| compound | space group | case | theory | remark | result |
|---|---|---|---|---|---|
| Hf$_3$S$_2$SeTe$_3$ | R3, No. 146 | -2% biaxial strain parallel to (0001) | HSE06+D3(BJ) | - | computed band gap 0.00 eV |
| TaMo$_5$ | C2/m, No. 12 | - | SOGGA11 | - | density of states within about 0.2 eV of the Fermi level 0.527 states/eV per atom |
| SbInSe$_2$ | Cm, No. 8 | - | PET-OMAD-S (machine-learned potential) | - | lowest optical phonon at the zone centre (negative if imaginary) 51.05 cm⁻¹ |
| Nb$_2$V$_2$C$_3$ | R3m, No. 160 | - | DFT (r2SCAN) | - | phonon-limited resistivity at 300 K 85.9 μΩ cm |
| YZn$_2$Ge | P4/mmm, No. 123 | +0.8% biaxial strain parallel to (001) | SCAN+rVV10 | - | density of states within about 0.2 eV of the Fermi level 0.268 states/eV per atom; mean Fermi velocity 9.674 10⁵ m/s; energy relative to the unstrained cell 1.226 meV/atom; mean in-plane stress, positive in tension 1.462 GPa |
| WNbS2Se2 | P-6m2 | - | r2SCAN+D3(BJ)+SOC | - | density of states within about 0.2 eV of the Fermi level 0.431 states/eV per atom |
| GeTe$_2$ | Pbcn, No. 60 | shear strain of +6.75% between the [100] and [001] directions | DFT-PBEsol | - | lowest optical phonon at the zone centre (negative if imaginary) 15.38 cm⁻¹ |
| Cd$_2$Zn$_3$Se$_3$Te$_2$ | R3m, No. 160 | - | DFT-PBEsol | without LO-TO splitting | highest zone-center phonon 227 cm⁻¹ |
| Gd$_3$RhZn$_2$ | P4/mmm, No. 123 | - | DFT-PBEsol | - | formation energy -0.48 eV per atom |
| wolframite-type ScNbO4 | P2/c | - | PET-OMAD-S (machine-learned potential) | - | volume 11.5 Å³ per atom |
| Mg2NiPd | Fm-3m | - | DFT-PBEsol | - | formation energy -0.39 eV per atom |
| SnHgSeTe | Pmc2$_1$, No. 26 | - | SCAN+rVV10 | - | density of states within about 0.2 eV of the Fermi level 0.270 states/eV per atom |
| Y$_3$Si$_2$ | P4/mbm, No. 127 | - | DFT-PBEsol | - | bulk modulus 81 GPa |
| Ta2VCN2 | Ama2 | - | DFT-PBEsol | - | bulk modulus 298 GPa |
| Fe$_2$NiSn | F$\bar{4}$3m, No. 216 | - | r2SCAN-L | - | density of states within about 0.2 eV of the Fermi level 0.486 states/eV per atom; mean Fermi velocity 4.915 10⁵ m/s; spin polarisation near the Fermi level -18.63 %; largest spin moment on one atom 2.814 μB |
| CoCu7 | Fm-3m | - | DFT (r2SCAN) | not the ground state | magnetic moment 0.23 μB per atom |
| AgBrCl | P21/m | +2% uniaxial strain along [010] | r2SCAN+D3(BJ) | - | computed band gap 0.00 eV |
| TiNbTa$_4$ | F$\bar{4}$3m, No. 216 | - | DFT (LDA) | - | volume 17.9 Å³ per atom |
| SrZrSO$_6$ | P312, No. 149 | - | HSE12s | - | computed band gap 4.34 eV |
| Mg$_2$Ge$_4$Te$_2$SSe$_3$ | Cm, No. 8 | - | DFT (r2SCAN) | - | electron effective mass 0.28 electron masses |
| AgLi$_2$AsS$_4$ | I$\bar{4}$2m, No. 121 | - | DFT (r2SCAN) | - | density 3.236 g/cm³; mean distance to the nearest neighbour 2.289 Å; lattice constant a 5.655 Å; lattice constant c 10.43 Å; mean distance from the Li site to its 4 nearest neighbours 2.405 Å |
| AuAgSn | P4/nmm, No. 129 | - | DFT-PBEsol | without LO-TO splitting | highest zone-center phonon 147 cm⁻¹ |
| InTaO$_4$ | C2/m, No. 12 | +1.5% [010] uniaxial strain | hybrid DFT (HSE06) | - | computed band gap 5.18 eV |
| CoGe$_2$N$_2$S$_2$ | C2/m, No. 12 | at 2 GPa | PBEsol+DMFT | - | largest lasting moment of a d shell in the paramagnet 0.276 μB; largest instantaneous moment of a d shell 1.332 μB; mass enhancement of the quasiparticles 1.351 |
| MgCdTe2 | P-4m2 | +3% biaxial strain in the (001) plane | DFT (r2SCAN) | - | energy relative to the unstrained cell 6.888 meV/atom; mean in-plane stress, positive in tension 1.065 GPa |
| Co3CdN | Pm-3m | - | BEEF-vdW | - | lowest optical phonon at the zone centre (negative if imaginary) 142.4 cm⁻¹ |
| Ag$_2$HfP$_2$ | P$\bar{3}$m1, No. 164 | - | DFT (LDA) | without LO-TO splitting | highest zone-center phonon 307 cm⁻¹ |
| Lu$_2$CrO$_6$ | I$\bar{4}$2m, No. 121 | with the lattice vectors of Lu$_2$MoO$_6$ | B1WC | - | computed smallest direct gap 3.882 eV |
| SrCaPtCu | F$\bar{4}$3m, No. 216 | - | PET-MAD-S 1.6 (machine-learned potential) | without LO-TO splitting | highest zone-center phonon 181 cm⁻¹ |
| TbSF | P4/nmm | - | WC | - | magnetic moment 2.00 μB per atom |
| MgGa$_2$SnN$_4$ | Pmm2, No. 25 | - | PBEsol+D3 | doubtful | hole mass (harmonic mean over directions) 1.145 m_e |
| SrCaBi$_2$O$_6$ | R3, No. 146 | -1.5% biaxial strain parallel to (10$\bar{1}$0) | hybrid DFT (HSE06) | - | volume 15.0 Å³ per atom |